formula; symmetry; functional; lowest zone-centre optic mode frequency (negative when imaginary) [1/cm]
CoFePt2; P4/mmm, tetragonal; r2SCAN; 89.19
BiLaLi3P; P3m1, trigonal; SevenNet-0 (machine-learned potential); 69.77